Within HSE06+D3(BJ)//r²SCAN+rVV10, a 4-atom Pd cluster on CH3-terminated Si(111), with one CH3 per top-layer Si atom (adsorbed without reacting with the surface) (remark: the same calculation in r2SCAN+rVV10 missed its lab check; a much lower form may have been missed; rests on an intact structure that is metastable against reacting with the surface; the flat form isn't level) is found to have an energy of the heaped or upright form less the flat-lying form of -1.21 eV.

Within DFT-PBEsol, Fe_6 cluster on monolayer MoS2 (adsorbed without reacting with the surface) (remark: the same calculation in r2SCAN+rVV10 missed its lab check; its magnetic state differs between methods; the flat form isn't level) is found to have an energy of the heaped or upright form less the flat-lying form of -1.38 eV.

an adsorbed gold cluster of 2 atoms on the clean Ta-terminated θ-TaN(0001) surface (adsorbed without reacting with the surface) was studied in RPBE (remark: the same calculation in r2SCAN+rVV10 missed its lab check; the heaped form may be barely stable, or a saddle), where its energy of the heaped or upright form less the flat-lying form equals 1.93 eV.

Within rev-vdW-DF2, 6 Ru atoms clustered on an α-cristobalite SiO2(101) surface having 4.9 single surface hydroxyls (one OH per Si) per nm² (adsorbed without reacting with the surface) (remark: the same calculation in r2SCAN+rVV10 missed its lab check; may include a change of the surface itself; rests on an intact structure that is metastable against reacting with the surface; the flat form isn't level) is found to have an energy of the heaped or upright form less the flat-lying form of -3.82 eV.

Ru(0001)-supported Pt2 cluster (adsorbed without reacting with the surface) was studied in r²SCAN+rVV10 (remark: this method missed its lab check), where its energy of the heaped or upright form less the flat-lying form equals 2.85 eV.

Within HSE06+D3(BJ)//r²SCAN+rVV10, a 2-atom Ir cluster on monolayer WS2 (unreacted with the surface) (remark: the same calculation in r2SCAN+rVV10 missed its lab check; rests on an intact structure that is metastable against reacting with the surface; the flat form isn't level) is found to have an energy of the heaped or upright form less the flat-lying form of 0.09 eV.

Within r²SCAN+rVV10, a cluster of 3 Sn atoms on graphene (adsorbed without reacting with the surface) (remark: this method missed its lab check; the heaped form may be barely stable, or a saddle) is found to have an energy of the heaped or upright form less the flat-lying form of 0.09 eV.

Within DFT-PBEsol, Rh5 on F-terminated α-Al2O3(0001) (bridging F density 15.3 nm⁻²) (adsorbed without reacting with the surface) (remark: the same calculation in r2SCAN+rVV10 missed its lab check; the program warned about an electronic state; the flat form isn't level) is found to have an energy of the heaped or upright form less the flat-lying form of -1.28 eV.

Within rev-vdW-DF2, a 5-atom Pt cluster on the bare MgO(100) surface (adsorbed without reacting with the surface) (remark: the same calculation in r2SCAN+rVV10 missed its lab check; the flat form may be barely stable, or a saddle) is found to have an energy of the heaped or upright form less the flat-lying form of -2.10 eV.

a 4-atom W cluster on TiN(111), with a full layer of O in the places of the next N, and H on one O in three (adsorbed without reacting with the surface) was studied in RPBE (remark: the same calculation in r2SCAN+rVV10 missed its lab check; a much lower form may have been missed; rests on an intact structure that is metastable against reacting with the surface; the flat form may be barely stable, or a saddle; an idealized termination), where its energy of the heaped or upright form less the flat-lying form equals -4.66 eV.

a cluster of 5 Co atoms on a single layer of 1T-HfS2 (adsorbed without reacting with the surface) was studied in r²SCAN+rVV10 (remark: this method missed its lab check; rests on an intact structure that is metastable against reacting with the surface; the flat form isn't level), where its energy of the heaped or upright form less the flat-lying form equals 0.40 eV.

Within rev-vdW-DF2, Pt_5/β-Si3N4(0001) (bare surface) (adsorbed without reacting with the surface) (remark: the same calculation in r2SCAN+rVV10 missed its lab check; the surface is metastable, as it has a lower form) is found to have an energy of the heaped or upright form less the flat-lying form of 0.91 eV.